First-principles data

With r2SCAN+rVV10, we obtain for a vacuum-separated Hf0.5Zr0.5O2 (100) slab containing 8 cation planes and constructed from the nonpolar orthorhombic structure (space group Pbcn) (Miller indices referred to a 4.9 × 5.7 × 5.2 Å cell, alternating Hf and Zr planes, clean surface) (remark: not checked against measurements) an E_surf (mean of both faces) of 2.26 J/m2, an energy with respect to the bulk monoclinic (P21/c) phase of 654.2 meV per cation, an energy of the uncleaved crystal above the bulk monoclinic phase (space group P21/c) of 131.9 meV per cation and an abs(E_vac(top face) − E_vac(bottom face)) of 0.00 eV. With rev-vdW-DF2//r2SCAN+rVV10, we obtain for the reaction O-H* + MoF6 → O-MoF5* + HF on native oxide of molybdenum, modeled as amorphous MoO3 with 4.1 OH per nm² (lateral cell area: 1.46 nm²) (remark: not checked against measurements; one patch of a glass that a learned potential made) an overall reaction energy, separated reactants to separated products of 0.09 eV.